DFT (r2SCAN) gives BaLaAlTiO6 in P4mm a formation energy of -3.48 eV per atom.